DFT results

Crystal & Symmetry & System & Method & Remark & Semilocal EA [eV] & Ionisation energy I at the semilocal level [eV] & measured \\
\hline
Sc2Zr3O9 & C2/m & (110) surface & r2SCAN+rVV10 & the crystal distorts in a learned potential & 3.81 & 6.24 & - \\
CaAs2O6 (10-11) surface & P-31m & - & r2SCAN meta-GGA & - & 3.65 & 8.27 & - \\
barium telluride BaTe2 & I4/mcm & (112) face & r2SCAN+rVV10 & - & 3.25 & 3.97 & - \\
Ho4O4S3 & Amm2 & (100) surface & r2SCAN+rVV10 & a learned potential puts a cut that couldn't be used 0.09 J/m² lower; 4f levels left out & 2.94 & 5.28 & - \\
2H-SnS2 (0001) surface & - & - & r2SCAN+rVV10 & - & 5.23 & 6.82 & SnS2 (P-3m1): electron affinity 4.2 eV, ionisation energy 6.44 eV (single crystal, 300 K, slight surface contamination, possible band bending, XPS) \\
Zn2(PO4)(OH) & P-1 & (001) surface & r2SCAN+rVV10 & - & 3.35 & 7.32 & - \\
strontium calcium hafnium oxide Sr3CaHf4O12 & Pm & (010) face & r2SCAN+rVV10 & from the mean of two faces 1.4 eV apart & 0.63 & 5.44 & - \\
Na3LiTeO5 (110) surface & P-1 & - & r2SCAN+rVV10 & - & 2.40 & 5.56 & - \\
CsBr2F (110) surface & P4/mmm & - & r2SCAN+rVV10 & - & 3.71 & 5.97 & - \\
magnesium mercury telluride MgHgTe2 & R3m & (11-20) face & r2SCAN+rVV10 & - & 4.59 & 5.33 & - \\
Sc4O4S3 (100) surface & Amm2 & - & r2SCAN+rVV10 & a learned potential puts a cut that couldn't be used 0.09 J/m² lower & 3.47 & 5.40 & - \\
GeSi7 (311) surface & P-43m & - & r2SCAN+rVV10 & - & 4.41 & 4.95 & - \\
Bi(TeO3)I & P21/c & (100) surface & r2SCAN+rVV10 & - & 3.65 & 6.42 & - \\
GeSb2Te4 & R3m & (0001) surface & r2SCAN+rVV10 & from the mean of two unlike faces & 4.49 & 4.57 & - \\
MgGeAs2 (110) surface & I-42d & - & r2SCAN+rVV10 & - & 4.10 & 5.20 & - \\
barium lanthanum vanadium oxide Ba3LaV3O12 & Cm & (010) face & r2SCAN+rVV10 & - & 3.07 & 6.92 & - \\
potassium bismuth oxide K4Bi2O5 & P-1 & (01-1) face & r2SCAN+rVV10 & - & 0.95 & 3.89 & - \\
barium lutetium oxide BaLu2O4 & Pnma & (001) face & r2SCAN meta-GGA & about 1.8 eV less on a face of like energy & 1.29 & 4.83 & - \\
potassium lead beryllium fluoride K2PbBe2F8 & R-3m & (0001) face & r2SCAN+rVV10 & the crystal distorts in a learned potential & -0.05 & 6.04 & - \\
Pr3TaO4Br6 (10-10) surface & P63/m & - & r2SCAN+rVV10 & 4f levels left out & 4.61 & 7.97 & - \\
La4Ti3O12 & R-3 & (0001) surface & r2SCAN meta-GGA & - & 1.92 & 5.42 & - \\
Li2TeO4 (100) surface & P4122 & - & r2SCAN+rVV10 & - & 3.51 & 6.79 & - \\
lithium calcium phosphide LiCaP & Pnma & (210) face & r2SCAN+rVV10 & about 1.7 eV less on a face of like energy & 2.58 & 4.18 & - \\
neodymium zirconium oxide Nd2Zr2O7 & Fd-3m & (211) face & r2SCAN+rVV10 & a learned potential puts a cut that couldn't be used 0.43 J/m² lower; 4f levels left out & 1.87 & 5.91 & - \\